Computed values

amorphous InGaZnO_x (In/Ga/Zn molar ratio 1/3/2), O atom (bonded to 1 In and 3 Ga at 1.94 to 2.23 Å), no defects, quench #3 by r²SCAN with semicore states (remark: such values missed their lab check; a learned potential made the glass; the sign means little, as η is near 1) => ¹⁷O QCC (C_Q) -1.90 MHz
a-InGaO (In:Ga = 1:2), O atom (bonded to 2 In and 1 Ga; 3.13 Å from the defect) at interstitial H (charge +1; as a hydroxyl; nearest metals Ga at 2.3 Å, In at 2.5 Å, In at 2.5 Å, Ga at 2.7 Å and Ga at 2.9 Å) by r2SCAN meta-GGA (remark: such values missed their lab check; a learned potential made the glass; the sign means little, as η is near 1) => ¹⁷O QCC (C_Q) 4.85 MHz, asymmetry parameter η of the electric field gradient tensor 0.93
a-GaZnO (Ga:Zn = 1:2), O atom (bonded to 1 Ga and 3 Zn; 3.34 Å from the defect) at interstitial H (charge -1; as a hydroxyl; nearest metals Zn at 2.3 Å, Zn at 2.4 Å, Ga at 2.6 Å, Ga at 2.6 Å and Ga at 2.9 Å) by LAK on r²SCAN geometries (remark: such values missed their lab check; a learned potential made the glass; metals trap two of the electrons, and in HSE06 such forms are almost never as stable as charge +1) => ¹⁷O QCC (C_Q) 1.70 MHz
amorphous InGaZnO_x (In/Ga/Zn molar ratio 2/1/1), O atom (bonded to 1 In, 2 Ga and 1 Zn at 1.91 to 2.28 Å), no defects, quench #2 by r2SCAN meta-GGA (remark: such values missed their lab check; a learned potential made the glass; the sign means little, as η is near 1) => ¹⁷O QCC (C_Q) -1.54 MHz, asymmetry parameter η of the electric field gradient tensor 0.93
amorphous InGaZnO4 of low density (4.75 g/cm³), O atom (bonded to 1 In and 2 Ga; 2.92 Å from the defect) at interstitial H (charge -1; as H on metal; nearest metals Ga at 1.5 Å, In at 3.0 Å, Ga at 3.2 Å, Ga at 3.4 Å and Ga at 3.5 Å) by HSE06 on r²SCAN geometries (remark: such values missed their lab check; a learned potential made the glass; usually not the lowest form at this charge) => ¹⁷O QCC (C_Q) 6.70 MHz
am-In2O3, O atom (bonded to 4 In; 3.93 Å from the defect) at an O vacancy holding two H (charge +2; as one H on metal and a hydroxyl; the missing O was bonded to 4 In; nearest metals In at 2.0 Å, In at 2.3 Å, In at 2.4 Å, In at 3.0 Å and In at 3.7 Å) by LAK on r²SCAN geometries (remark: such values missed their lab check; a learned potential made the glass) => ¹⁷O QCC (C_Q) 2.61 MHz
amorphous In-Zn oxide (In:Zn = 5:1), O atom (bonded to 4 In at 2.09 to 2.21 Å), defect-free, quenched sample 2 by HSE06 on r²SCAN geometries (remark: such values missed their lab check; a learned potential made the glass) => ¹⁷O QCC (C_Q) 2.41 MHz
a-InGaO (In:Ga = 3:1), O atom (bonded to 3 In at 2.06 to 2.14 Å), no defects, quench #2 by HSE06 on r²SCAN geometries (remark: such values missed their lab check; a learned potential made the glass) => ¹⁷O QCC (C_Q) -3.23 MHz